Task: estimate the r2SCAN result for hexagonal ZrPdAl (P-62m).
Answer: stiffness matrix element C11 230 GPa, stiffness matrix element C12 89.8 GPa, stiffness matrix element C13 124 GPa, stiffness matrix element C33 180 GPa and stiffness matrix element C44 84.9 GPa

Task: estimate the r2SCAN result for TiFe5Al4 (P4/mmm).
Answer: stiffness matrix element C11 261 GPa, stiffness matrix element C12 83.1 GPa, stiffness matrix element C13 90.2 GPa, stiffness matrix element C33 205 GPa, stiffness matrix element C44 115 GPa and stiffness matrix element C66 115 GPa

Q: What does r2SCAN give for monoclinic Ca₂Ru₂Ga₃ (C2/m)?
A: The stiffness matrix element C44 is 86.3 GPa, the stiffness matrix element C55 is 37.6 GPa, the stiffness matrix element C66 is 28.7 GPa, the stiffness matrix element C15 is -6.3 GPa, the stiffness matrix element C25 is 22.8 GPa and the stiffness matrix element C35 is 26.6 GPa.

Task: estimate the r2SCAN result for RhSbAs (P21/c).
Answer: stiffness matrix element C44 72.7 GPa, stiffness matrix element C55 67.8 GPa, stiffness matrix element C66 95.1 GPa, stiffness matrix element C15 14.1 GPa, stiffness matrix element C25 -15.7 GPa and stiffness matrix element C35 -26.9 GPa

Q: What does r2SCAN give for monoclinic NiV₂Se₄ (C2/m)?
A: The stiffness matrix element C11 is 132 GPa, the stiffness matrix element C12 is 35.7 GPa, the stiffness matrix element C13 is 41.4 GPa, the stiffness matrix element C22 is 137 GPa, the stiffness matrix element C23 is 53.4 GPa and the stiffness matrix element C33 is 137 GPa.

Q: What does r2SCAN give for tetragonal MgRuBi (P4/nmm)?
A: The stiffness matrix element C11 is 164 GPa, the stiffness matrix element C12 is 44.7 GPa, the stiffness matrix element C13 is 41.8 GPa, the stiffness matrix element C33 is 128 GPa, the stiffness matrix element C44 is 18.9 GPa and the stiffness matrix element C66 is 64.6 GPa.

Q: What does r2SCAN give for cubic CaLaAuGe (F-43m)?
A: The stiffness matrix element C11 is 111 GPa, the stiffness matrix element C12 is 37.9 GPa and the stiffness matrix element C44 is 24.1 GPa.

Q: What does r2SCAN give for Ba4Ti11O26 (P1)?
A: The stiffness matrix element C11 is 259 GPa, the stiffness matrix element C12 is 104 GPa, the stiffness matrix element C13 is 92.6 GPa, the stiffness matrix element C22 is 149 GPa, the stiffness matrix element C23 is 77.8 GPa and the stiffness matrix element C33 is 253 GPa.